First-principles data

zinc-blende ZnO (110), terminated by ZnO over ZnO; r²SCAN; displacement of surface zinc atoms away from the middle of the slab -0.23 Å; displacement of surface oxygen atoms away from the middle of the slab 0.00 Å
FeCuSb (space group P4/nmm), (101) surface, ending in Cu over Fe; r²SCAN; displacement of surface copper atoms away from the middle of the slab -0.33 Å
hexagonal ZnIn₂S₄ (0001) (space group P3̄m1, no. 164), terminated by S over In; r²SCAN+rVV10; displacement of surface sulfur atoms away from the middle of the slab 0.01 Å
In₆Se₇ (100) (space group P2₁/m, no. 11), terminated by half a layer of Se over In, In, In, Se, 2 Se, half a layer of Se and In; r²SCAN+rVV10; displacement of surface selenium atoms away from the middle of the slab -0.09 Å
NaHF₂ (101) (space group Pnnm, no. 58), terminated by F over NaH; r²SCAN; displacement of surface fluorine atoms away from the middle of the slab -0.11 Å
PrSiP3 (space group Pna21), (110) surface, ending in Pr over P, Pr, SiP, SiP2, P, Si, 4 P, P and PrP2; r²SCAN; displacement of surface praseodymium atoms away from the middle of the slab -0.44 Å
ordered Cd₀.₅Zn₀.₅Se (112̄0) (space group P3m1, no. 156), terminated by CdZnSe₂ over CdZnSe₂; r²SCAN+rVV10; displacement of surface cadmium atoms away from the middle of the slab -0.37 Å; displacement of surface zinc atoms away from the middle of the slab -0.60 Å
Ba₂SrO₃ (101̄1) (space group P3̄m1, no. 164), terminated by half a layer of O over Ba, O and Sr; r²SCAN; displacement of surface oxygen atoms away from the middle of the slab -0.17 Å
ZrTe₃ (101) (space group P2₁/m, no. 11), terminated by Te over Te and Te; r²SCAN+rVV10; displacement of surface tellurium atoms away from the middle of the slab 0.02 Å
α-Ca(BH₄)₂ (001) (space group Fddd, no. 70), terminated by 2 H over BH₂; r²SCAN; displacement of surface hydrogen atoms away from the middle of the slab 0.06 Å
Ba₂Ge (010) (space group Pnma, no. 62), terminated by Ba₂Ge over Ba₂Ge; r²SCAN; displacement of surface germanium atoms away from the middle of the slab -0.30 Å
FeNi₃ (001) (space group C2/m, no. 12), terminated by half a layer of Ni over Ni and Fe; r²SCAN; displacement of surface nickel atoms away from the middle of the slab -0.14 Å